{"formula": "orthorhombic Sn2CdS3", "sg": "Cmmm, #65", "case": "Amm2-type ordering", "xc": "r²SCAN", "theoretical E_g [eV]": 0.00}
{"formula": "Hf4Se7Te", "sg": "P3m1", "case": "on the lattice of Pt4Se7Te", "xc": "HSE06+D3(BJ)", "electronic density of states near the Fermi level (within about 0.4 eV) [states/eV per atom]": 0.135}
{"formula": "tetragonal Sr4Zr3O10", "sg": "I4/mmm, #139", "case": "under uniaxial strain of +2% in the [100] direction", "xc": "HSE", "theoretical direct gap E_g,dir [eV]": 5.059, "energy relative to the unstrained structure [meV per atom]": 4.505, "σ_uniaxial (tensile > 0) [GPa]": 4.969}
{"formula": "monoclinic Hf2PtNiSi4", "sg": "Pm, #6", "case": "under biaxial strain of +1.5% in the (001) plane", "xc": "GGA-PBEsol", "volume per atom [Å^3/atom]": 14.8}